Calculated properties

At the r²SCAN level, the (010) surface of Zn3Se2S (Cc) (ending in Zn2SeS over Zn2SeS, from the bulk band edges) shows an E$_{vac}$ − E$_{VBM}$ of 6.02 eV.